Simulation summary

crystal & space group & functional & net magnetization [μB/atom] \\
\hline
TiVO4 & Pmn21 & DFT-LDA & 0.2 \\
Ti$_{3}$Co$_{5}$ & Im$\bar{3}$m & GGA-PBE & 0.3 \\